Computed values

| crystal | case | theory | radial distance R of the 4 nearest Al atoms from Fe [Å] | Fe–Al stretching force constant for the 4 nearest Al neighbors [eV/Å²] | radial distance R of the 6 nearest Sb atoms from Fe [Å] | Fe–Sb stretching force constant for the 6 nearest Sb neighbors [eV/Å²] |
|---|---|---|---|---|---|---|
| zinc-blende AlSb | Fe interstitial, neutral, 2 unpaired electrons | DFT (PBEsol) | 2.64 | 1.1 | 3.08 | 0.3 |